According to r²SCAN on r²SCAN+rVV10 geometries, the reaction Hf-O + H2 → Hf-H + H-O of one molecule with one Hf-O bond in Hf2Si2O5N2 in the amorphous state (lowest found in a search over such bonds) (remark: the same calculation in r2SCAN+rVV10 missed its lab check on reaction energies; a learned potential made the glass; the search is unsure in glasses with a metal) has an energy of reaction from the separated gas molecule and glass, negative when energetically favored of -0.14 eV.

At the rev-vdW-DF2//r²SCAN+rVV10 level, the reaction O-H* + BEt3 → O-BEt2* + C2H6 (first ligand exchange) on (101)-oriented alpha-cristobalite SiO2 with a silanol number of 4.9 OH/nm2 (all single silanols) (1.63 nm² cell) (remark: not checked against measurements) shows a ΔE_ads of the pre-reaction complex (negative when bound) of -0.50 eV, an E_rxn (non-interacting reactants to non-interacting products) of -1.56 eV, an E_rxn at the preferred site among those considered (non-interacting reactants to non-interacting products) of -1.62 eV, a ΔE_rxn from separated reactants to products still adsorbed on the surface of -1.82 eV and a ΔE_des (gaseous product) of 0.26 eV.

According to PBE0-D3(BJ)/SMD//B3LYP-D4, the reaction of HF and H3O⁺ with Ge(GeH3)3-GeH3 in water breaking the Ge-Ge bond (cluster model of Ge) (3 further explicit waters, etchant at 1 mol/L, its parts already together, dissociative path) (remark: this method missed its lab check) has a G(reactant complex) − G(separated reactants) at 25 °C of 26.9 kJ mol⁻¹, a Gibbs energy of the first transition state relative to the separated reactants (Ge-Ge breaks and 2 H transfers, 25 °C) of 169.4 kJ/mol, a ΔG of INT relative to isolated reactants at 25 °C (bond broken, vacated site empty) of 129.3 kJ mol⁻¹, a ΔG(isolated reactants → TS2) at 25 °C (Ge-F formation and 2 H transfers in TS2) of 131.8 kJ mol⁻¹ and a ΔGPC relative to isolated reactants (T = 25 °C) of 53.6 kJ mol⁻¹.

According to r²SCAN+rVV10, the band of the Si-N stretch of NH2 bonded to Si (3 modes per cell) at the reacting site before the step N-H* + HfCp(NMe2)3 → N-Hf(C5H5)(NMe2)2* + HNMe2 on NH2/NH-terminated β-Si3N4(0001) (6.0 NH2 nm⁻², 6.0 NH nm⁻²) (1.5 nm² cell) (remark: such values missed their lab check in r2SCAN+rVV10) has an intensity-weighted mean harmonic frequency of 835 1/cm and a harmonic frequency with H replaced by D of 794 1/cm.

According to binary-encounter-Bethe (BEB) theory on G0W0 levels//ωB97X-D3(BJ), gaseous W(O)Me2 (name: dimethyloxotungsten) (remark: not checked against measurements; a ground state's spin is unsure) has an electron-impact TICS at 70 eV of 13.8 Å², an electron-impact TICS at 100 eV of 13.4 Å², an electron-impact TICS at 200 eV of 10.7 Å², an electron-impact TICS at 500 eV of 6.29 Å² and an electron-impact TICS at 1000 eV of 3.82 Å².

According to ωB97M-V/SMD//B3LYP-D4 with no outer waters, the aqueous conversion of [WF(OH)3(H2O)2] (distorted octahedral, triplet) to [WF(OH)3(H2O)] (trigonal bipyramidal, triplet) (balanced by liquid water) (remark: not checked against measurements) has a standard-state Gibbs free energy change (25 °C) of 2.2 kJ mol⁻¹.

According to RPBE//rev-vdW-DF2, atomic Co adsorbed on Al/Co-terminated CoAl(110) precovered with 6.6 Cl per nm² (0.91 nm² cell) (remark: the same calculation in rev-vdW-DF2 missed its lab check on clean surfaces; may include the slab's own magnetism) has a ΔE_form vs. Co(s) of 0.74 eV.

At the r2SCAN level, the complex formed by a substitutional calcium impurity at the gallium site and a substitutional phosphorus impurity at the nitrogen site in wurtzite GaN (net spin 0 μB at charge +1 and 1 μB at charge 0, in a metastable form at charge +1) (remark: it has rearranged away from the named sites; from an extrapolated curve; such values missed their lab check) shows a reorganisation energy λ for q = +1, starting at the q = 0 equilibrium geometry of 0.93 eV and a reorganisation energy λ for q = 0, starting at the q = +1 equilibrium geometry of 2.82 eV.

According to rev-vdW-DF2, a cluster of 6 Al atoms on a MoSe2 monolayer (lowest form found, unreacted with the surface) (remark: the same calculation in r2SCAN+rVV10 missed its lab check) has an energy gain per atom on clustering of isolated adatoms (positive if clustering is favourable) of 0.84 eV, an energy to remove one atom from the cluster as an isolated adatom of 1.63 eV, an E_f/atom, referenced to the bulk metal of 1.14 eV, a cohesive energy per atom of the adsorbed cluster, including its bonding to the surface, vs. free atoms (positive = bound) of 2.20 eV, a splitting energy into 4-atom + 2-atom adsorbed clusters of 2.06 eV and a splitting energy into 3-atom + 3-atom adsorbed clusters of 2.80 eV.

According to r2SCAN, a Si vacancy with added H near the interface of SiO2 on Si0.75Ge0.25(001) strained to Si (3.5 Å into the Si0.75Ge0.25 from interface 1) (remark: one site in one model; a nearby site is lower; a lower state of another sort isn't counted; the defect moves or rebonds away from this site; not checked against measurements) has an Eb (positive = bound) vs. H_i at 8.3 Å depth in Si0.75Ge0.25, EF = E_CBM of Si0.75Ge0.25 of 2.43 eV.

According to PBEsol on HSE06 geometries, the complex formed by a substitutional lanthanum impurity at the aluminum site and a substitutional lanthanum impurity at the aluminum site in sapphire (Al2O3) (charge -1, spin 1/2, about C1 symmetry, nucleus: La with 9 O at 2.17 to 3.02 Å, part of the defect, 3.29 Å from the atom with the most spin) has an integrated spin magnetization in the atom's Voronoi volume of 0.206 electrons.

At the r²SCAN with a full core hole level, an O atom (neighbours Ga at 1.85 Å (which has 4 O), In at 2.15 Å (5 O), In at 2.28 Å (6 O)) in amorphous indium gallium zinc oxide with an atomic ratio of In:Ga:Zn = 3:2:1 (defect-free, quenched sample 6, 1 eV broadening, energy scale calibrated to ZnO's measured peak) (remark: such values missed their lab check; a learned potential made the glass) shows a rising-edge energy at 0.25 Mb in the O K-edge absorption spectrum of 531.63 eV, an absorption-weighted mean photon energy ⟨E⟩ at the O K edge from 528 to 548 eV of 538.23 eV, an E_peak (O K-edge XAS, peak 1 of 2) of 533.3 eV and an E_peak (O K-edge XAS, 2nd of 2 peaks) of 536.5 eV.